Li<sub>2</sub>Ce<sub>4</sub>N<sub>4</sub>Se<sub>3</sub> (R-3m, no. 166) | r²SCAN+rVV10 | ρ 6.14 g/cm3 | formation energy with respect to competing phases 13 meV per atom | energy of cohesion 5.49 eV atom⁻¹
silicon alloyed with 5% germanium and grown at 700 °C with 10^18.5 gallium atoms per cubic centimeter | VASP (PBEsol with hybrid band edges) (remark: in holes, at the solubility limit) | log10 of the maximum achievable doping in cm⁻³ 19.01
lakargiite (CaZrO<sub>3</sub>) | HSE06 | calculated minimum direct energy gap 5.66 eV
MgNi<sub>3</sub>B<sub>2</sub> (P6<sub>2</sub>22, no. 180) | r2SCAN | volume per atom 9.8 Å³ per atom
HfN on 1.8 nm HfO2 and 0.7 nm SiO2, cap plane with 1 Zr, oxygen plane with 3 vacant, contact plane with 4 vacant | VASP (PBE) | Vth -0.147 V | log₁₀ J<sub>g</sub> -2.00 A/cm² | channel charge density 13.6 10¹²/cm² | metal gate EWF 4.06 eV
laurionite-type Sr(OH)I | r²SCAN+rVV10 | ρ 4.43 g/cm3 | formation energy with respect to competing phases -77 meV per atom | energy of cohesion 4.21 eV atom⁻¹
AlN: AlN with 1 C and 2 O added, and 2 N removed, in charge state −2, structure 2c7d47 | Our DFT code (PBEsol) | energy change from the start -0.55 eV
RbDyO<sub>2</sub> (R-3m, no. 166), nitrogen atom occupying an oxygen lattice site (NO) | r2SCAN | HR factor of the defect 22.5 | emission FWHM at room temperature 0.56 eV
TlAsSe2 (P21) | HSE06 | calculated minimum direct energy gap 1.70 eV
CaLa<sub>2</sub>TiO<sub>6</sub> (P2<sub>1</sub>/c, no. 14) | r2SCAN | volume per atom 13.6 Å³ per atom
rock-salt CsI | r²SCAN+rVV10 | energy gain upon hole self-trapping 0.67 eV | depth of the hole polaron level 2.24 eV
Ra2HgP2 (Ibam) | HSE06 | calculated bandgap 1.29 eV